Simulation summary

Formula, System, Method, Remark, Result
unpassivated InAs(110) surface, "etch step *InCl + HCl(g) → *InCl-Cl + H (on 1 As), where Cl is shared with In (HCl splitting its H-Cl bond; once the site has reacted with 1 HCl), computational cell spanning 1.57 nm² in the surface plane", r2SCAN+rVV10, "its k-points omit Γ, so the gap may be too wide", E_HOMO − E_vac of the slab before reaction -5.68 eV; slab LUMO energy vs. vacuum before the reaction step -3.97 eV
bare α-Al2O3(1-102), "etch step Cl2(g) → Cl (on 1 Al) + Cl (on 1 O) (Cl2 breaking its Cl-Cl bond), 1.22 nm² cell", r2SCAN+rVV10, -, E_HOMO − E_vac of the slab before reaction -6.57 eV; slab LUMO energy vs. vacuum before the reaction step -1.81 eV; change in the slab's outward dipole per simulation cell on going from the unreacted surface to the saddle point -0.23 e Å
"hydroxylated α-cristobalite SiO2(101) (single silanols, 4.9 OH/nm²)", "reaction O-GeCl3* + H2O → O-GeCl2(OH)* + HCl (co-reactant's ligand exchange; following O-H* + GeCl4 → O-GeCl3* + HCl; the grafted Ge is bonded to one O of the surface), calculated in a cell of 1.63 square nanometers", r2SCAN+rVV10, -, E_HOMO − E_vac of the slab before the reaction step -8.19 eV; energy of the slab's lowest unoccupied state relative to the vacuum level before reaction -3.06 eV; μ_z(TS) − μ_z(initial surface) per cell with z pointing out of the surface -0.38 e Å
bare (-111) surface of monoclinic HfO2, "reaction TaCl5 → TaCl4* + Cl* (dissociative adsorption), calculated in a cell of 1.31 square nanometers", r2SCAN+rVV10, -, E_HOMO − E_vac of the slab before the reaction step -6.86 eV; energy of the slab's lowest unoccupied state relative to the vacuum level before reaction -2.34 eV; μ_z(TS) − μ_z(initial surface) per cell with z pointing out of the surface -0.36 e Å
a-InGaZnO4 (6.9 OH/nm²), "reaction O-H* + Sn(tBu)(NMe2)3 → O-Sn(tBu)(NMe2)2* + HNMe2 (first ligand exchange), calculated in a cell of 1.16 square nanometers", r2SCAN+rVV10, one patch of a glass that a learned potential made, E_HOMO − E_vac of the slab before the reaction step -5.87 eV; energy of the slab's lowest unoccupied state relative to the vacuum level before reaction -4.00 eV; μ_z(TS) − μ_z(initial surface) per cell with z pointing out of the surface 0.41 e Å
"clean Si(001)-2×1, strained by −1.5% in its plane", "neutral As atom on Si's site, calculated in a cell of 2.29 square nanometers", r2SCAN+rVV10, "a carrier lies partly on the slab's underside; its k-points omit Γ, so the gap may be too wide", "highest occupied level of the slab (with As in the sixth atomic layer, relative to vacuum) -4.84 eV; lowest unoccupied level of the slab (with As in the sixth atomic layer, relative to vacuum) -4.67 eV; highest occupied level of the slab (with As in the ninth atomic layer, relative to vacuum) -4.84 eV; lowest unoccupied level of the slab (with As in the ninth atomic layer, relative to vacuum) -4.70 eV"